First-principles data

GeSi5C6 (space group P3m1, No. 156) (biaxial ε_∥ = -4.5%, (0001) plane) was studied in DFT-PBEsol, where its volume equals 10 Å³ per atom.